Calculated properties

Calculations on Hf(NO3)4 adsorbed on a full inhibitor layer of acetic acid (bound by AcOH + NH2* → C2H3O2* + NH3; 4.3 per nm²) on amorphous Si3N4 with 4.3 NH2 and 4.3 NH per nm² (1.16 nm² cell) with optB88-vdW//r2SCAN+rVV10 (remark: not checked against measurements; one patch of a glass that a learned potential made; the slab has a lower form) yield a molecular adsorption energy (negative if bound) of -1.41 eV. Calculations on tricarbonyl(2,3-dimethylbutadiene)ruthenium adsorbed on a full inhibitor layer of trimethoxy(propyl)silane (bound by Si(nPr)(OMe)3 → SiC5H13O2* + CH3O*; 1.7 per nm²) on pristine TiN(100) (1.78 nm² supercell) with optB88-vdW//r2SCAN+rVV10 (remark: not checked against measurements; its electronic state is in doubt) yield a molecular adsorption energy (negative if bound) of -0.73 eV.